Calculated properties

We ran r²SCAN+D4 on TeOF2 (#29) and found that its D_calc is 4.66 g/cm^3 and its energy above the convex hull of competing phases is 66 meV atom⁻¹.
In the lab, PbCN2 (Pnma) shows a density of 6.6 g/cm³ (293 K). We ran r²SCAN+rVV10 on PbCN2 (#146) and found that its D_calc is 7.10 g/cm^3, its energy above the convex hull of competing phases is 81 meV atom⁻¹ and its cohesion energy is 5.04 eV/atom.
We ran r²SCAN on CeThN3 (R-3m) and found that its D_calc is 8.73 g/cm^3 and its cohesion energy is 6.31 eV/atom.
When CrTaO4 (I41md) is calculated with PBE, the D_calc is 7.42 g/cm^3, the energy above the convex hull of competing phases is 6 meV atom⁻¹ and the cohesion energy is 6.60 eV/atom.